Calculated properties

Crystal  System  Functional  Remark  lg(kf/s⁻¹) at 200 °C, site-normalised, unit coverages  lg(kf/s⁻¹) at 300 °C, site-normalised, unit coverages  lg(kf/s⁻¹) at 400 °C, site-normalised, unit coverages
reaction Ru(C2H5)Cp(CO)2* + H* → RuCp(CO)2* + C2H6* on Ru(10-15) precovered with 11.8 H per nm²  surface cell area 1.69 nm²  harmonic transition-state theory on r2SCAN+rVV10//rev-vdW-DF2  the same calculation in rev-vdW-DF2 missed its lab check on clean surfaces' barriers; may be too fast, as any rise to the separated fragments isn't counted  -2.2  0.6  2.5